DFT results

With PBE, we obtain for kappa-carbide Fe₃AlC (remark: doubtful) a volume per atom of 11 A^3/atom.
Calculations on tetragonal CuScSe₂ in I4̄2d with PBEsol (remark: doubtful) yield a reciprocal of the direction-averaged inverse hole effective mass of 1.651 m_e.